first transition state (TS1) for aqueous Ga-N scission in the GaN model cluster GaCl₂(H₂O)-NHGa(OH)₂(H₂O) by HF in the presence of H₃O⁺, 3 further explicit waters, etchant at 1 mol/L, its parts already together, a path on which the metal first binds the new group; at this point: Ga-F forms by B3LYP-D4/C-PCM => Ga-N distance (bond to the leaving group) 1.957 Å, magnitude of the imaginary frequency 107 cm-1, Ga-F distance (forming bond) 2.569 Å, angle between the forming bond and the bond to the leaving group 78 degrees